Computed values

| Crystal | Space group | Theory | Remark | Formation energy referenced to the Fm-3m phases of LaPo and YPo [meV atom⁻¹] |
|---|---|---|---|---|
| La3YPo4 | Pm-3m, cubic | LDA+SOC | doubtful: it includes the strain energy of another functional's geometry | 18.17 |